According to hybrid DFT (HSE06), a neutral Ir-on-vanadium antisite defect in tetragonal TaVMn$_2$Ir$_2$Al$_2$ (P$\bar{4}$m2, no. 115) (32-atom supercell, referenced to the pure elements) (remark: doubtful: it includes the strain energy of another functional's geometry) has an E$_{form}$ of 2.29 eV.